{"compound": "reaction NbH3(Cp)* → NbH3* + (Cp)* on Si-terminated NbSi2(10-12)", "method": "r²SCAN+rVV10//rev-vdW-DF2", "remark": "the same calculation in rev-vdW-DF2 missed its lab check; the surface itself rearranges; only an estimate, as no saddle converged", "activation energy from the adsorbed reactant [eV]": 3.19}
{"compound": "F in place of one Ti atom 1.3 Å below the Al-terminated γ-TiAl(110) surface", "system": "indices of the four-atom cell, F relaxes off the site", "method": "r²SCAN+rVV10 on rescaled rev-vdW-DF2 geometries", "remark": "the same calculation in rev-vdW-DF2 missed its lab check on pure metals; the slab may have a lower magnetic state; metastable, as a structure with a displaced host atom lies lower", "energy to replace one titanium atom with fluorine, referred to gaseous HF less half a molecule of H₂ and to solid titanium [eV]": 0.33, "E_segr from a like site at 4.2 Å depth to this site (negative if exothermic) [eV]": -1.31}
{"compound": "monoclinic hafnium dioxide", "space_group": "P2₁/c, #14", "system": "(C_{O} + F_{O}) complex, most favourable atomic arrangement for each defect charge", "method": "r2SCAN", "remark": "the supercell may bias an open shell's anisotropy; not checked against measurements", "gradient of formation energy against tensile biaxial strain, (001) plane, charge +2, p-type limit (EF at VBM) [meV/%]": -69, "dE_f/dε (uniaxial stress ∥ [100], tensile ε > 0, q = +2, EF = E_VBM) [meV/%]": 18}
{"compound": "entrance-channel complex of the gas-phase HfF₄ + N₂H₄ → Hf(NH₂NH)F₃ + HF protolysis", "system": "multiplicity = 1", "method": "ωB97M-V//ωB97X-D3(BJ)", "remark": "not checked against measurements", "relative enthalpy ΔH at 298 K (isolated reactants taken as zero) [kJ/mol]": -106.5}
{"compound": "gaseous Mo(NtBu)(OH)", "system": "name: (tert-butylimido)(hydroxo)molybdenum", "method": "B2GP-PLYP-D3(BJ)//ωB97X-D3(BJ)", "remark": "not checked against measurements; spin-contaminated", "vertical ionization potential [eV]": 7.57, "adiabatic IP [eV]": 6.99, "electron affinity at the fixed neutral geometry [eV]": 0.80, "adiabatic electron affinity [eV]": 0.89, "anion VDE [eV]": 0.90}
{"compound": "RuCp2 adsorbed on GaN(0001), with NH2 on three in four of the top Ga atoms and NH3 on the rest", "system": "intact molecule, surface coverage 0.95 nm^-2", "method": "r²SCAN+rVV10", "remark": "the slab has an unscreened polarization field", "shortest nonbonded H···N distance between adsorbate H and surface N [Å]": 2.60}
{"compound": "organosilicate glass (SiCOH) with two methyl groups to three Si (modelled as Si27C18O45H54)", "system": "reaction Si-O + NH3 → Si-NH2 + H-O of one molecule with one Si-O bond, at one 1.61 Å bond picked as typical, with the attacked Si bonded to 4 O, and the leaving O to 2 Si at an angle of 145° to the bond", "method": "r²SCAN on r²SCAN+rVV10 geometries", "remark": "not checked against measurements; the glass is a bond-switching model", "relative energy ΔE of the reactant complex (free gas + empty glass = 0) [eV]": -0.19}
{"compound": "aqueous-phase deprotonation step [MoOF₄(H₂O)] → [MoOF₄(OH)]⁻ + H⁺", "method": "r²SCAN-D4/SMD//B3LYP-D4 with no outer waters and a literature proton hydration energy", "remark": "the same calculation in ωB97M-V/SMD missed its lab check; the method's mean absolute error on like measurements is 4.0 log units", "pK_a at 25 °C": -3.2}
{"compound": "alpha-quartz SiO2", "space_group": "P3221", "system": "Zr on Si's site next to a vacancy of Si, charge -1, spin 1/2, about C1 symmetry, nucleus: O with 2 Si at 1.61 to 1.62 Å, 2.72 Å from the atom with the most spin", "method": "r²SCAN on HSE06 geometries", "¹⁷O quadrupole coupling constant [MHz]": -5.43, "atomic spin population (Voronoi partitioning) [electrons]": 0.012}
{"compound": "monoclinic ZrO2", "space_group": "P21/c", "system": "F on O's site next to a vacancy of O, in its lowest form at each charge", "method": "r2SCAN", "remark": "its two charges lie on unlike sites or axes; not checked against measurements", "donor level (+1/0) above Ev [eV]": 3.88, "rate of change with pressure of ET − EV for the (+1/0) level [meV/GPa]": 10, "pressure coefficient of EC − ε(+1/0) [meV/GPa]": -9}
{"compound": "two-atom system of uncharged Kr and Os in free space", "system": "state: lowest found, ratio: interaction energy / unscreened nuclear repulsion energy", "method": "scalar-relativistic r²SCAN", "remark": "not checked against measurements; lacks spin-orbit coupling, which matters here", "screening function at an interatomic distance of 1.8 Å": 0.000332, "screening function at an interatomic distance of 2 Å": 0.000170, "screening function at an interatomic distance of 2.2 Å": 8.61e-05, "screening function at an interatomic distance of 2.4 Å": 4.04e-05, "screening function at an interatomic distance of 2.6 Å": 1.78e-05, "screening function at an interatomic distance of 2.8 Å": 6.64e-06}
{"compound": "Ir(111) + 23.6 F/nm² (adsorbed on the bare surface)", "system": "reaction 1/2 F2(g) → F(surface), 0.76 nm² slab cell", "method": "RPBE//r²SCAN+rVV10", "remark": "r2SCAN+rVV10 missed its lab check; a rebuilt layer, which a real surface needn't reach", "average ΔE of reaction over the coverage range from zero to the present coverage [eV]": -1.83, "avg. reaction energy, initial coverage 15.7 nm⁻², final coverage as stated [eV]": -1.45}
{"compound": "one K atom on free-standing graphene with a divacancy whose 4 rim atoms each carry one H", "system": "where it lands", "method": "r²SCAN+rVV10", "remark": "this method missed its lab check", "magnitude of z relative to the sheet midplane [Å]": 2.54}
{"compound": "reaction Ni(acac)2* → Ni(CH3C(O)CC(CH3)O)(acac)* + H* on Al/Ni-terminated NiAl(110) precovered with 21.9 Ni per nm²", "system": "1.64 nm² cell, acac: acetylacetonate", "method": "harmonic transition-state theory on RPBE//rev-vdW-DF2", "remark": "the program warned about an electronic state; the surface itself rearranges; may include the slab's own magnetism; may be too fast, as any rise to the separated fragments isn't counted", "base-10 logarithm of the forward reaction rate constant in s⁻¹ at 200 °C": -3.1, "base-10 logarithm of the forward reaction rate constant in s⁻¹ at 300 °C": -0.4, "base-10 logarithm of the forward reaction rate constant in s⁻¹ at 400 °C": 1.6}
{"compound": "SiH₃N(CH₃)₂(a) → N(CH₃)₂(a) + SiH₃(a), CoSi(100), Co/Si termination", "method": "RPBE//rev-vdW-DF2", "remark": "not checked against measurements", "reaction energy with each species adsorbed separately [eV]": -0.05}
{"compound": "two-atom system of uncharged Ca and Sn in free space", "system": "most stable electronic state found, E = 0 for the dissociated atoms", "method": "scalar-relativistic Hartree-Fock", "remark": "not checked against measurements", "E_int at R = 1.2 Å [eV]": 81.22, "E_int at R = 1.3 Å [eV]": 56.90, "E_int at R = 1.4 Å [eV]": 40.03, "E_int at R = 1.5 Å [eV]": 28.43, "E_int at R = 1.6 Å [eV]": 20.49, "E_int at R = 1.8 Å [eV]": 10.96}
{"compound": "gas-phase dissociation SnF4(NMe3)⁺ (in loosely held pieces) → SnF3(NMe3)⁺ + F", "method": "ωB97M-V//ωB97X-D3(BJ)", "remark": "not checked against measurements", "reaction energy for dissociation at 0 K [eV]": 3.03}
{"compound": "rhodium aluminide", "space_group": "Pm-3m, #221", "system": "free-standing [111] NW (diameter 0.57 nm), 10 atoms/cell, cell formula Al₅Rh₅", "method": "RPBE on rescaled r²SCAN geometries", "remark": "this method missed its lab check on elements' work functions; counted from a Fermi level inside its gap", "Φ [eV]": 4.34}
{"compound": "a Si dangling bond (backed by three N) near the interface of Si3N4 on the polar faces of GaN", "system": "5.1 Å into the amorphous Si3N4 from interface 2, the N face, (000-1), of GaN against Si3N4, total charge 0, reaction: Si-H + H′2 → Si-H′ + HH′", "method": "RPBE", "remark": "one path at one site in one model; a route with other bond changes is lower; not checked against measurements", "forward energy barrier [eV]": 2.38, "reverse barrier [eV]": 2.38}
{"compound": "an extra Al atom in amorphous SiO2 of ordinary density, built by bond switching", "system": "charge +1, Fermi level at mid-gap, mean over cells' lowest sites", "method": "HSE06 on r²SCAN geometries", "remark": "not checked against measurements; the glass is a bond-switching model", "dissolution energy with respect to a free Al atom [eV]": -2.52}
{"compound": "Mo(110)/a-Al₂O₃/Mo(110)", "system": "model's 70 O atoms bonded to three Al in the amorphous Al2O3 in a stack", "method": "PBEsol on r²SCAN geometries", "remark": "atoms' shifts narrowly missed their lab check; one small model of the interface; the stack has a lower, rebuilt form; the shift's zero is unsure by a few tenths of an eV", "mean initial-state ΔEB(O 1s) relative to the mean EB at 3–5.5 Å from the metal in amorphous Al₂O₃ [eV]": -0.08, "minimum initial-state contribution to the O 1s binding-energy shift, measured from the mean line 3 to 5.5 Å into the amorphous Al₂O₃ from the metal [eV]": -1.10, "highest O 1s binding energy shift without final-state screening, with zero at the mean line in amorphous Al₂O₃ at a distance of 3 to 5.5 Å from the metal [eV]": 0.91}
{"compound": "gaseous (cyclopentadienyl)tris(dimethylamido)zirconium (ZrCp(NMe2)3)", "system": "N atom (bonded to 2 C and Zr; one of 3 alike), free gas-phase molecule", "method": "PBEsol ΔSCF on r²SCAN+rVV10 geometries", "remark": "its lab check passed, but lacked some of these elements", "N 1s binding energy (referenced to the vacuum level, calibrated to one measured line) [eV]": 403.07, "N 1s core-level shift with respect to N bound to 3 H atoms in gaseous NH₃ [eV]": -2.45}
{"compound": "one W atom on free-standing pristine monolayer 1H-WSe2, at 6% biaxial tension", "method": "RPBE on r²SCAN+rVV10 geometries", "remark": "not checked against measurements; a trap on the path costs more to leave", "trans-sheet penetration energy barrier measured from the as-landed position [eV]": 1.21}
{"compound": "gas-phase reaction BCl2(OEt) → BHCl2 + MeCHO", "method": "transition-state theory on CCSD(T)//PBE0-D3(BJ)", "remark": "not checked against measurements", "log10 of the first-order rate coefficient at the high-pressure limit, in s⁻¹, at 200 °C": -14.0, "log10 of the first-order rate coefficient at the high-pressure limit, in s⁻¹, at 300 °C": -9.2, "log10 of the first-order rate coefficient at the high-pressure limit, in s⁻¹, at 400 °C": -5.8}
{"compound": "In₂O₃ (amorphous)", "system": "O atom (bonded to 4 In; 3.09 Å from the defect) at an O vacancy (charge +2; the missing O was bonded to 3 In; nearest metals In at 2.5 Å, In at 2.9 Å, In at 3.2 Å, In at 3.6 Å and In at 3.8 Å)", "method": "HSE06 on r²SCAN geometries", "remark": "such values missed their lab check; a learned potential made the glass; includes a lasting rearrangement of the glass", "¹⁷O quadrupolar coupling constant C_Q [MHz]": 1.88}
{"compound": "CH₂OH(ads) → CH₂(ads) + OH(ads) on Co(0001)", "method": "harmonic transition-state theory on r²SCAN+rVV10//rev-vdW-DF2", "remark": "the same calculation in rev-vdW-DF2 missed its lab check on barriers", "base-10 logarithm of the forward reaction rate constant in s⁻¹ at 200 °C": 7.4, "base-10 logarithm of the forward reaction rate constant in s⁻¹ at 300 °C": 8.5, "base-10 logarithm of the forward reaction rate constant in s⁻¹ at 400 °C": 9.2, "log₁₀(k_−1/s⁻¹), reverse step, per site with θ = 1 for each reacting adsorbate, T = 300 °C": -0.8}
{"compound": "adsorbate-free Ru(0001)", "system": "Cl atom (in Cl2Si; bonded to Si) of reacted Si2Cl6 (split into ClSi (on Ru), 3 × Cl (on Ru) and Cl2Si (on Ru)), adsorbed at a surface density of 0.99 × 10¹⁴ per cm²", "method": "PBEsol ΔSCF on r²SCAN+rVV10 geometries", "remark": "its lab check passed, but had no case like this; other products may be lower", "Cl 2p3/2 XPS peak position on a Fermi-referenced binding-energy scale calibrated with one measured line [eV]": 199.07}
{"compound": "gas-phase reaction SiH2(NMe2)2 + H2O → SiH2(NMe2)(OH) + HNMe2", "method": "ωB97M(2)//PBE0-D3(BJ)", "remark": "not checked against measurements; the barrier from the reactants' complex may be much higher", "HTS − ΣH(separated reactants) at 298 K, one step [kJ/mol]": 63.5}
{"compound": "w-AlN:B with B at 16.7% of cation sites", "system": "(0001) film, equibiaxial strain -1%, one SQS realization, cell contents Al₄₀B₈N₄₈", "method": "r²SCAN+rVV10", "crystallographic density [g cm⁻³]": 3.377, "effective IR-active phonon frequency for E ⊥ c [1/cm]": 687, "effective polar optical phonon frequency parallel to the c axis [1/cm]": 612}
{"compound": "diamond cubic silicon", "space_group": "Fd-3m, #227", "system": "Scᵢ, most favourable atomic arrangement for each defect charge", "method": "HSE06", "remark": "the spin is unsure", "formation energy relative to the unstrained crystal at -1.5% hydrostatic volume strain, defect charge 0 [meV]": 101, "formation energy relative to the unstrained crystal at +1.5% hydrostatic volume strain, defect charge 0 [meV]": -97, "ΔEf at -2% biaxial strain in the (001) plane, lowest-energy defect orientation, q = 0 [meV]": 172, "strain-induced shift in formation energy for the lowest-energy defect orientation, uniaxial stress along [110], -1% strain, q = 0 [meV]": 33, "strain-induced shift in formation energy for the lowest-energy defect orientation, uniaxial stress along [110], +1% strain, q = 0 [meV]": -45}
{"compound": "W at the Σ13 (431)[-111] symmetric tilt grain boundary in bcc Mo", "system": "most open Mo substitutional site, solute coverage 1/1.01 nm⁻²", "method": "r2SCAN", "remark": "this method missed its lab check", "energy of the segregated solute minus that of the solute on a substitutional site in bulk Mo [eV]": 0.10}
{"compound": "amorphous In-Ga-O with In:Ga = 1:1", "system": "Ga atom (bonded to 5 O and 1 H; to 5 O without the defect; 1.97 Å from the defect) at interstitial H (charge -1; as H on metal; nearest metals Ga at 1.6 Å, Ga at 2.0 Å, Ga at 2.8 Å, In at 3.2 Å and In at 3.2 Å)", "method": "LAK on r²SCAN geometries", "remark": "such values missed their lab check; a learned potential made the glass; usually not the lowest form at this charge", "⁷¹Ga quadrupolar coupling constant C_Q [MHz]": 15.4}